First-principles data

We ran r2SCAN+rVV10 on the band of the O-H stretch of OH bonded to Si (one mode per cell) at the reacting site before the step O-H* + SiMe3(OEt) → O-SiMe3* + EtOH on a-SiO$_2$ with 4.1 surface OH sites per nm² (1.5 nm² per periodic cell) (remark: not checked against measurements; one small patch, and a learned potential made the glass) and found that its infrared intensity per cell for polarization perpendicular to the surface is 5.0 km/mol. When the band of the Si-H stretch of SiH bonded to three Si (one mode per cell) at the reacting site after the step Si-H* + MoO2Cl2 → Si-MoO2Cl* + HCl on Si(100)-(2×1), with one H on each dimer atom (1.2 nm² cell) is calculated with rev-vdW-DF2 (remark: not checked against measurements; the product may have lower forms), the infrared intensity per cell for polarization perpendicular to the surface is 6.8 km/mol. We ran rev-vdW-DF2 on the band of the antisymmetric deformation of CH3 bonded to C (2 modes per cell) at the reacting site after the step N-H* + Si(nPr)Cl3 → N-Si(nPr)Cl2* + HCl on β-Si$_3$N$_4$(0001) with 6.0 NH$_2$/nm² and 6.0 NH/nm² (1.5 nm² per periodic cell) (remark: not checked against measurements; the product may have lower forms) and found that its infrared intensity per cell for polarization perpendicular to the surface is 5.0 km/mol. We ran GGA-PBEsol on the band of the bend of OH bonded to three Al (the lower in wavenumber of 2 such; 5 modes per cell) on hydroxylated α-Al$_2$O$_3$(1$\bar{1}$02) slab bearing 4.1 terminal and 4.1 bridged OH per square nanometer of surface (1.2 nm² per periodic cell) (remark: not checked against measurements; rough, from few k-points) and found that its total in-plane IR intensity per cell (both components added) is 420 km/mol.